Computed values

According to r2SCAN meta-GGA, the (113) surface of GaSn2Br5 (Cmcm) has an ionisation energy of 6.00 eV.
According to HSE06 hybrid DFT, aluminum monotelluride (AlTe) (P6$_3$/mmc) has a calculated band-gap energy of 1.69 eV.
At the r²SCAN+rVV10 level, Al$_3$BaLiN$_4$(100) surface (P-1) (remark: may be polar) shows an E$_{surf}$ of 1.56 J/m2.
At the r2SCAN meta-GGA level, Sn$_4$Ti$_3$Hf$_2$N$_3$ (R3m) shows a mass density of 8.68 g/cm³, a formation energy with respect to competing phases of 114 meV per atom, an E$_{coh}$ of 5.51 eV atom⁻¹ and a D(E$_F$) of 0.49 per eV per atom.
At the r2SCAN meta-GGA level, Zr$_2$TlLiS$_4$ (R-3m) shows an average volume per atom of 21.0 A^3/atom.
According to r2SCAN meta-GGA, Sn$_3$Hf$_5$(10-11) surface (P6$_3$/mcm) has an E$_{surf}$ of 1.71 J/m2.
According to r²SCAN+rVV10, MgBa$_2$O$_3$ (C2/c) has an E$_{form}$ of -2.87 eV atom⁻¹.
At the an optimally tuned hybrid (PBE-based) level, Zn$_2$O$_2$H$_2$ (Cmc2$_1$) shows an optimally tuned short-range exact-exchange fraction of 26.7 % and a Wannier function spread (tuning orbital) of 0.96 Å².
At the r2SCAN meta-GGA level, Pt$_7$RuNi$_8$ (P4/mmm) shows an average volume per atom of 13.1 A^3/atom.
At the r2SCAN meta-GGA level, Ni$_9$Mg$_2$Nd (R-3m) shows a mass density of 7.52 g/cm³, a formation energy with respect to competing phases of 2 meV per atom and a D(E$_F$) of 0.67 per eV per atom.
At the r2SCAN meta-GGA level, LiCuP2N4 (I-4) shows a compression modulus of 184 GPa.
According to r2SCAN meta-GGA, ScLuN$_2$ (R-3m) has an E$_{form}$ of -2.10 eV atom⁻¹.